1. Zr2NiSi2 (C2/m): DFT-r2SCAN cell volume per atom 16.0 Å3/atom
2. TlCuZnSe2 (I-4m2): DFT-r2SCAN density ρ 7.27 g/cm^3, formation energy with respect to competing phases 45 meV per atom, cohesion energy 2.99 eV atom⁻¹
3. Mn2FeWO6 (P1): r2SCAN+U maximum atomic magnetic moment μ_max 4.17 μ_B, volume magnetization μ_0M 0.00 T, energy of the lowest non-ferromagnetic order relative to the ferromagnetic state -31 meV per magnetic atom
4. KBaMn4P4 (P4/mmm): DFT-r2SCAN cell volume per atom 21.0 Å3/atom